Q: What does DFT-r2SCAN give for SrPtAl (Pnma, orthorhombic)?
A: The formation enthalpy is -0.89 eV per atom.